Simulation summary

With r2SCAN, we obtain for In2Ga2Al2PN5 [No. 5] a crystal density of 5.320 g cm⁻³, an avg. NN distance r_NN of 2.004 Å, a length of lattice vector a of 6.751 Å, a b of 28.59 Å, a lattice constant c of 4.783 Å and a lattice parameter β (conventional cell) of 134.9 degrees.